DFT results

Calculations on the point defect Cl_Se (site 1 of 4) in monoclinic Pb7S3Se4 (Cm, monoclinic) (site fraction 1/12) with r2SCAN meta-GGA yield a ΔE_sub of -0.2 eV. Calculations on the point defect H_O in 2H-YCuO2 (site fraction 1/16) with r2SCAN+rVV10 (remark: doubtful: it includes the strain energy of another functional's geometry) yield a ΔE_sub of 5.8 eV.